DFT results

compound	space group	observed	method	result
PbBiFeS$_{4}$	Imm2, no. 44	-	r²SCAN linear response	width of the magnon spectrum calculated by linear response 145 meV; linear-response Curie–Weiss temperature Θ$_{CW}$ -1134 K; magnon velocity from linear response 63.8 km/s
BaFe$_{2}$S$_{4}$	I422, no. 97	-	r²SCAN linear response	width of the magnon spectrum calculated by linear response 225 meV; linear-response Curie–Weiss temperature Θ$_{CW}$ -2042 K; magnon velocity from linear response 100.9 km/s
RbPtF3	Pm-3m	-	r²SCAN linear response	width of the magnon spectrum calculated by linear response 402 meV; linear-response Curie–Weiss temperature Θ$_{CW}$ -1075 K; magnon velocity from linear response 157.7 km/s
thiospinel CoRh2S4	Fd-3m	Curie-Weiss temperature = -400 K (spinel, Curie-Weiss range 450-800 K)	r²SCAN linear response	width of the magnon spectrum calculated by linear response 66 meV; linear-response Curie–Weiss temperature Θ$_{CW}$ -265 K; magnon velocity from linear response 31.2 km/s
Li2NiVO4	Cm	-	r²SCAN linear response	width of the magnon spectrum calculated by linear response 114 meV; linear-response Curie–Weiss temperature Θ$_{CW}$ -320 K; magnon velocity from linear response 45.2 km/s
SrVH$_{2}$O	I4/mcm, no. 140	-	r²SCAN linear response	width of the magnon spectrum calculated by linear response 159 meV; linear-response Curie–Weiss temperature Θ$_{CW}$ -765 K; magnon velocity from linear response 70.5 km/s
CaFe2Se4	Cmmm	-	r²SCAN linear response	width of the magnon spectrum calculated by linear response 152 meV; linear-response Curie–Weiss temperature Θ$_{CW}$ -1247 K; magnon velocity from linear response 74.7 km/s; molecular-field Néel point from a linear-response calculation 1274 K
NaNiF4	Cmc21	-	r²SCAN linear response	width of the magnon spectrum calculated by linear response 218 meV; linear-response Curie–Weiss temperature Θ$_{CW}$ -199 K; magnon velocity from linear response 84.7 km/s; molecular-field Néel point from a linear-response calculation 301 K
cubic perovskite TlMnCl$_{3}$	Pm$\bar{3}$m, no. 221	Curie-Weiss temperature = -231 K (powder, fit above 160 K)	r²SCAN linear response	width of the magnon spectrum calculated by linear response 22 meV; linear-response Curie–Weiss temperature Θ$_{CW}$ -225 K; magnon velocity from linear response 9.5 km/s
AgPbBiFe$_{2}$S$_{6}$	Imm2, no. 44	-	r²SCAN linear response	width of the magnon spectrum calculated by linear response 145 meV; linear-response Curie–Weiss temperature Θ$_{CW}$ -1147 K; magnon velocity from linear response 62.3 km/s
RbCuMnS$_{2}$	I$\bar{4}$m2, no. 119	-	r²SCAN linear response	width of the magnon spectrum calculated by linear response 64 meV; linear-response Curie–Weiss temperature Θ$_{CW}$ -542 K; magnon velocity from linear response 26.3 km/s
CoFeF$_{6}$	P4/mmm, no. 123	-	r²SCAN linear response	width of the magnon spectrum calculated by linear response 112 meV; linear-response Curie–Weiss temperature Θ$_{CW}$ -663 K; magnon velocity from linear response 32.9 km/s
RbPdF3	Pm-3m	-	r²SCAN linear response	width of the magnon spectrum calculated by linear response 369 meV; linear-response Curie–Weiss temperature Θ$_{CW}$ -1010 K; magnon velocity from linear response 139.8 km/s
Tl$_{2}$NiPdF$_{6}$	P4/mmm, no. 123	-	r²SCAN linear response	width of the magnon spectrum calculated by linear response 319 meV; linear-response Curie–Weiss temperature Θ$_{CW}$ -607 K; magnon velocity from linear response 66.0 km/s; molecular-field Néel point from a linear-response calculation 823 K
Na$_{2}$CoS$_{2}$	P$\bar{4}$m2, no. 115	-	r²SCAN linear response	width of the magnon spectrum calculated by linear response 58 meV; linear-response Curie–Weiss temperature Θ$_{CW}$ -317 K; magnon velocity from linear response 24.7 km/s
K$_{2}$NiI$_{2}$Br$_{2}$	I4/mmm, no. 139	-	r²SCAN linear response	width of the magnon spectrum calculated by linear response 171 meV; linear-response Curie–Weiss temperature Θ$_{CW}$ -548 K; magnon velocity from linear response 93.4 km/s